Simulation summary

Within HSE06, N_i in zinc-blende gallium monoarsenide (M_tot = 0 μ_B at q = +1, M_tot = 1 μ_B at q = 0, metastable state at q = +1) (remark: such values missed their lab check) is found to have a relaxation energy (charge +1, from the geometry of charge 0) of 0.09 eV, a Huang Rhys factor (charge +1, from the geometry of charge 0) of 4.2, an effective phonon energy (charge +1, along the +1/0 configuration coordinate) of 20 meV, a relaxation energy (charge 0, from the geometry of charge +1) of 0.11 eV, a Huang Rhys factor (charge 0, from the geometry of charge +1) of 4.5 and an effective phonon energy (charge 0, along the +1/0 configuration coordinate) of 23 meV.
Within HISS, Al on Hf's site next to Al on Hf's site in monoclinic HfO2 in P21/c (net spin 0 μB at charge 0 and 1 μB at charge -1, in a metastable form at charge -1) (remark: a lower electronic state was found; one charge is never the lowest (negative U); from an extrapolated curve; such values missed their lab check) is found to have a relaxation energy (charge -1, from the geometry of charge 0) of 4.70 eV.